Q: What does PBEsol give for Ruddlesden-Popper Sr3Hf2O7 ((001) film at 0% biaxial strain, space group Cmc21, the ideal Ruddlesden-Popper cell's axes a ≤ b) (remark: not checked against measurements)?
A: The average Hf polar off-centering along a is 0.015 angstrom, the mean Hf polar displacement ⟨ub⟩ is 0.015 angstrom, the mean Hf polar displacement along the c axis is 0.000 angstrom and the ionic polarisation (point-charge model, formal valences) is 5.4 μC cm⁻².